{"compound": "CaAg3Te3", "space_group": "R-3", "method": "r2SCAN+rVV10", "Ag 4d PDOS per atom integrated over occupied states": 9.9, "band center ε_4d − E_F of occupied Ag states [eV]": -3.96, "Te 5s PDOS per atom integrated over occupied states": 1.8, "band center ε_5s − E_F of occupied Te states [eV]": -10.93, "Te 5p PDOS per atom integrated over occupied states": 4.9, "band center ε_5p − E_F of occupied Te states [eV]": -2.24}
{"compound": "C6H4HgN4S2", "space_group": "C2/c, No. 15", "method": "r2SCAN+rVV10", "Hg 5d PDOS per atom integrated over occupied states": 9.9, "occupied Hg 5d band center relative to the valence band maximum [eV]": -5.57, "C 2p PDOS per atom integrated over occupied states": 2.5, "occupied C 2p band center relative to the valence band maximum [eV]": -5.24, "N 2p PDOS per atom integrated over occupied states": 3.6, "occupied N 2p band center relative to the valence band maximum [eV]": -3.92}
{"compound": "ZnAu2AgSc4", "space_group": "R-3m, No. 166", "method": "r²SCAN", "Zn 3d PDOS per atom integrated over occupied states": 9.9, "band center ε_3d − E_F of occupied Zn states [eV]": -7.41}
{"compound": "La2Cu4Al5", "space_group": "Fmmm", "method": "r²SCAN", "Al 3p PDOS per atom integrated over occupied states": 2.4, "band center ε_3p − E_F of occupied Al states [eV]": -3.10}
{"compound": "YSbTe", "space_group": "P4/nmm, No. 129", "method": "r2SCAN+rVV10", "Y 4d PDOS per atom integrated over occupied states": 2.0, "Sb 5s PDOS per atom integrated over occupied states": 1.7, "band center ε_5s − E_F of occupied Sb states [eV]": -9.18, "Sb 5p PDOS per atom integrated over occupied states": 3.4, "Te 5s PDOS per atom integrated over occupied states": 1.7, "band center ε_5s − E_F of occupied Te states [eV]": -10.76}
{"compound": "GaFe3Nb2", "space_group": "P63/mmc, No. 194", "method": "r²SCAN", "Ga 4p PDOS per atom integrated over occupied states": 2.7, "band center ε_4p − E_F of occupied Ga states [eV]": -3.39}
{"compound": "C16H9NO6", "space_group": "Pc, No. 7", "method": "r2SCAN+rVV10", "N 2p PDOS per atom integrated over occupied states": 1.9, "occupied N 2p band center relative to the valence band maximum [eV]": -8.39}
{"compound": "Zn2RhNi", "space_group": "P4/mmm, No. 123", "method": "r²SCAN", "Ni 3d PDOS per atom integrated over occupied states": 9.1, "band center ε_3d − E_F of occupied Ni states [eV]": -1.31, "Rh 4d PDOS per atom integrated over occupied states": 8.8, "band center ε_4d − E_F of occupied Rh states [eV]": -2.31, "Zn 3d PDOS per atom integrated over occupied states": 10, "band center ε_3d − E_F of occupied Zn states [eV]": -7.02}
{"compound": "Pu2AcRb3Te6", "space_group": "C2/m, No. 12", "method": "r2SCAN+rVV10", "Pu 5f PDOS per atom integrated over occupied states": 5.3, "occupied Pu 5f band center relative to the valence band maximum [eV]": -0.94, "Te 5s PDOS per atom integrated over occupied states": 1.7, "occupied Te 5s band center relative to the valence band maximum [eV]": -10.28, "Te 5p PDOS per atom integrated over occupied states": 4.7, "occupied Te 5p band center relative to the valence band maximum [eV]": -1.92}
{"compound": "ZnTa2O6", "space_group": "Pbcn", "method": "r²SCAN", "Zn 3d PDOS per atom integrated over occupied states": 9.9, "occupied Zn 3d band center relative to the valence band maximum [eV]": -4.02, "Ta 5d PDOS per atom integrated over occupied states": 2.3, "occupied Ta 5d band center relative to the valence band maximum [eV]": -3.93, "O 2p PDOS per atom integrated over occupied states": 5.0, "occupied O 2p band center relative to the valence band maximum [eV]": -2.58}
{"compound": "CH7F5N4Zr", "space_group": "Pnma, No. 62", "method": "r2SCAN+rVV10", "Zr 4d PDOS per atom integrated over occupied states": 1.5, "occupied Zr 4d band center relative to the valence band maximum [eV]": -4.80, "C 2p PDOS per atom integrated over occupied states": 1.8, "occupied C 2p band center relative to the valence band maximum [eV]": -5.84, "N 2p PDOS per atom integrated over occupied states": 4.0, "occupied N 2p band center relative to the valence band maximum [eV]": -4.53}
{"compound": "Cu2BeSnS4", "space_group": "I-42m", "method": "r²SCAN", "Cu 3d PDOS per atom integrated over occupied states": 9.7, "occupied Cu 3d band center relative to the valence band maximum [eV]": -1.97, "Sn 5s PDOS per atom integrated over occupied states": 1.2, "occupied Sn 5s band center relative to the valence band maximum [eV]": -9.03, "Sn 5p PDOS per atom integrated over occupied states": 1.9, "S 3p PDOS per atom integrated over occupied states": 4.7}
{"compound": "iridium trioxide", "space_group": "P6322, No. 182", "method": "r²SCAN", "Ir 5d PDOS per atom integrated over occupied states": 6.2, "band center ε_5d − E_F of occupied Ir states [eV]": -5.34, "O 2p PDOS per atom integrated over occupied states": 4.7, "band center ε_2p − E_F of occupied O states [eV]": -4.30}
{"compound": "AgNiLaGe2", "space_group": "I-4m2, No. 119", "method": "r²SCAN", "Ag 4d PDOS per atom integrated over occupied states": 9.7, "band center ε_4d − E_F of occupied Ag states [eV]": -5.66, "Ge 4s PDOS per atom integrated over occupied states": 1.4, "band center ε_4s − E_F of occupied Ge states [eV]": -8.92, "Ge 4p PDOS per atom integrated over occupied states": 3.0, "band center ε_4p − E_F of occupied Ge states [eV]": -3.05}
{"compound": "Zn3MgSr3", "space_group": "Cmcm, No. 63", "method": "r²SCAN", "Zn 3d PDOS per atom integrated over occupied states": 10, "band center ε_3d − E_F of occupied Zn states [eV]": -7.30}
{"compound": "CaRhGe2", "space_group": "Cmcm", "method": "r²SCAN", "Rh 4d PDOS per atom integrated over occupied states": 8.5, "band center ε_4d − E_F of occupied Rh states [eV]": -2.90, "Ge 4s PDOS per atom integrated over occupied states": 1.5, "band center ε_4s − E_F of occupied Ge states [eV]": -9.02, "Ge 4p PDOS per atom integrated over occupied states": 3.0, "band center ε_4p − E_F of occupied Ge states [eV]": -3.23}
{"compound": "Mg2CoCr3S8", "space_group": "R-3m", "method": "r²SCAN", "Co 3d PDOS per atom integrated over occupied states": 7.6, "occupied Co 3d band center relative to the valence band maximum [eV]": -1.31, "Cr 3d PDOS per atom integrated over occupied states": 4.7, "occupied Cr 3d band center relative to the valence band maximum [eV]": -1.84, "S 3p PDOS per atom integrated over occupied states": 4.9, "occupied S 3p band center relative to the valence band maximum [eV]": -2.74}
{"compound": "BiYCa", "space_group": "I4/mmm, No. 139", "method": "r2SCAN+rVV10", "Y 4d PDOS per atom integrated over occupied states": 2.2, "band center ε_4d − E_F of occupied Y states [eV]": -1.64, "Bi 6s PDOS per atom integrated over occupied states": 1.7, "band center ε_6s − E_F of occupied Bi states [eV]": -11.38, "Bi 6p PDOS per atom integrated over occupied states": 4.4, "band center ε_6p − E_F of occupied Bi states [eV]": -2.91}
{"compound": "YbIF", "space_group": "P-62m, No. 189", "method": "r2SCAN+rVV10", "F 2p PDOS per atom integrated over occupied states": 5.6, "occupied F 2p band center relative to the valence band maximum [eV]": -7.00}
{"compound": "Nb5Ta4Ti2", "space_group": "P-1, No. 2", "method": "r²SCAN", "Ti 3d PDOS per atom integrated over occupied states": 2.8, "band center ε_3d − E_F of occupied Ti states [eV]": -1.25, "Ta 5d PDOS per atom integrated over occupied states": 4.0, "band center ε_5d − E_F of occupied Ta states [eV]": -1.67, "Nb 4d PDOS per atom integrated over occupied states": 4.3, "band center ε_4d − E_F of occupied Nb states [eV]": -1.65}
{"compound": "Ga4Cu2Hf3", "space_group": "C2/m, No. 12", "method": "r²SCAN", "Hf 5d PDOS per atom integrated over occupied states": 3.2, "band center ε_5d − E_F of occupied Hf states [eV]": -2.40, "Cu 3d PDOS per atom integrated over occupied states": 9.6, "band center ε_3d − E_F of occupied Cu states [eV]": -3.57, "Ga 4s PDOS per atom integrated over occupied states": 1.0, "band center ε_4s − E_F of occupied Ga states [eV]": -7.31}
{"compound": "InZrRh2", "space_group": "Fm-3m, No. 225", "method": "r²SCAN", "In 5p PDOS per atom integrated over occupied states": 2.3, "band center ε_5p − E_F of occupied In states [eV]": -3.59}
{"compound": "FeV12Ge3", "space_group": "Pmmm, No. 47", "method": "r²SCAN", "Ge 4p PDOS per atom integrated over occupied states": 3.3, "band center ε_4p − E_F of occupied Ge states [eV]": -3.76}
{"compound": "LaYSbTe", "space_group": "R3m", "method": "r2SCAN+rVV10", "La 5d PDOS per atom integrated over occupied states": 2.1, "La 4f PDOS per atom integrated over occupied states": 0.2, "band center ε_4f − E_F of occupied La states [eV]": -2.07, "Y 4d PDOS per atom integrated over occupied states": 2.0, "Sb 5s PDOS per atom integrated over occupied states": 1.5, "band center ε_5s − E_F of occupied Sb states [eV]": -9.63}
{"compound": "Ag3ReBr8", "space_group": "C222", "method": "r2SCAN+rVV10", "Ag 4d PDOS per atom integrated over occupied states": 9.8, "band center ε_4d − E_F of occupied Ag states [eV]": -2.84, "Re 5d PDOS per atom integrated over occupied states": 5.2, "band center ε_5d − E_F of occupied Re states [eV]": -3.29, "Br 4p PDOS per atom integrated over occupied states": 5.4, "band center ε_4p − E_F of occupied Br states [eV]": -2.78}
{"compound": "CrSI", "space_group": "Pmmn", "method": "r2SCAN+rVV10", "Cr 3d PDOS per atom integrated over occupied states": 4.7, "occupied Cr 3d band center relative to the valence band maximum [eV]": -2.34, "S 3p PDOS per atom integrated over occupied states": 4.7, "occupied S 3p band center relative to the valence band maximum [eV]": -3.36, "I 5p PDOS per atom integrated over occupied states": 5.3, "occupied I 5p band center relative to the valence band maximum [eV]": -2.22}
{"compound": "Ga4CuIr2Sr", "space_group": "R-3m, No. 166", "method": "r²SCAN", "Ir 5d PDOS per atom integrated over occupied states": 8.2, "band center ε_5d − E_F of occupied Ir states [eV]": -2.90, "Cu 3d PDOS per atom integrated over occupied states": 9.7, "band center ε_3d − E_F of occupied Cu states [eV]": -3.73, "Ga 4s PDOS per atom integrated over occupied states": 1.2, "band center ε_4s − E_F of occupied Ga states [eV]": -6.88}
{"compound": "C15H15N3O2", "space_group": "P-1", "method": "r2SCAN+rVV10", "N 2p PDOS per atom integrated over occupied states": 3.1, "occupied N 2p band center relative to the valence band maximum [eV]": -4.91}
{"compound": "C14H18F4I2N2S2", "space_group": "P-1, No. 2", "method": "r2SCAN+rVV10", "C 2p PDOS per atom integrated over occupied states": 2.8, "occupied C 2p band center relative to the valence band maximum [eV]": -5.73, "H 1s PDOS per atom integrated over occupied states": 0.7, "occupied H 1s band center relative to the valence band maximum [eV]": -5.91, "N 2p PDOS per atom integrated over occupied states": 3.8, "occupied N 2p band center relative to the valence band maximum [eV]": -4.83}
{"compound": "MgZn2SeO6", "space_group": "C2/c", "method": "r²SCAN", "Zn 3d PDOS per atom integrated over occupied states": 9.9, "occupied Zn 3d band center relative to the valence band maximum [eV]": -4.27, "Se 4p PDOS per atom integrated over occupied states": 1.4, "occupied Se 4p band center relative to the valence band maximum [eV]": -6.49, "O 2p PDOS per atom integrated over occupied states": 5.2, "occupied O 2p band center relative to the valence band maximum [eV]": -2.60}
{"compound": "BiGa2Sr", "space_group": "P21/m, No. 11", "method": "r2SCAN+rVV10", "Ga 4s PDOS per atom integrated over occupied states": 1.2, "band center ε_4s − E_F of occupied Ga states [eV]": -6.23, "Ga 4p PDOS per atom integrated over occupied states": 2.2, "Bi 6s PDOS per atom integrated over occupied states": 1.8, "band center ε_6s − E_F of occupied Bi states [eV]": -10.53, "Bi 6p PDOS per atom integrated over occupied states": 3.8}
{"compound": "Ba4Se2BrCl", "space_group": "P2/m, No. 10", "method": "r2SCAN+rVV10", "Cl 3p PDOS per atom integrated over occupied states": 5.8, "band center ε_3p − E_F of occupied Cl states [eV]": -6.74}